Simulation summary

r2SCAN+U run on K3CuZn2F9 [C2/m] finished: absolute value of eQV_zz/h at the zinc nucleus = 4.24 MHz, highest zero-field quadrupole resonance frequency of the Zn nuclei = 1.27 MHz
r2SCAN run on Sr2Ag3AlGe4 [P-4m2] finished: absolute value of eQV_zz/h at the aluminum nucleus = 3.85 MHz, highest zero-field quadrupole resonance frequency of the Al nuclei = 1.16 MHz
r2SCAN run on Hf2Ru3Ga [P4/mmm] finished: absolute value of eQV_zz/h at the gallium nucleus = 14.3 MHz, highest zero-field quadrupole resonance frequency of the Ga nuclei = 7.17 MHz
r2SCAN run on vimsite (CaB2O2(OH)4) finished: absolute value of eQV_zz/h at the boron nucleus = 0.356 MHz, highest zero-field quadrupole resonance frequency of the B nuclei = 0.190 MHz
r2SCAN+rVV10 run on CsKIn2I8 [R-3] finished: absolute value of eQV_zz/h at the potassium nucleus = 0.118 MHz, highest zero-field quadrupole resonance frequency of the K nuclei = 0.059 MHz, indium electric field gradient (V_zz) = -1.27 ×10²¹ V/m², EFG asymmetry (In) = 0.00, absolute value of eQV_zz/h at the indium nucleus = 23.6 MHz, highest zero-field quadrupole resonance frequency of the In nuclei = 3.94 MHz
r2SCAN run on Ti2V2In [I4/mmm] finished: absolute value of eQV_zz/h at the vanadium nucleus = 2.59 MHz, highest zero-field quadrupole resonance frequency of the V nuclei = 0.554 MHz, indium electric field gradient (V_zz) = -6.47 ×10²¹ V/m², EFG asymmetry (In) = 0.00, absolute value of eQV_zz/h at the indium nucleus = 121 MHz, highest zero-field quadrupole resonance frequency of the In nuclei = 20.1 MHz
r2SCAN run on Ca2PtTe4O10Cl2 [P-1] finished: absolute value of eQV_zz/h at the chlorine nucleus = 12.5 MHz, highest zero-field quadrupole resonance frequency of the Cl nuclei = 6.72 MHz
r2SCAN run on Cu2TiIn [P63/mmc] finished: absolute value of eQV_zz/h at the titanium nucleus = 8.60 MHz, highest zero-field quadrupole resonance frequency of the Ti nuclei = 1.84 MHz, indium electric field gradient (V_zz) = 15.6 ×10²¹ V/m², EFG asymmetry (In) = 0.00, absolute value of eQV_zz/h at the indium nucleus = 291 MHz, highest zero-field quadrupole resonance frequency of the In nuclei = 48.5 MHz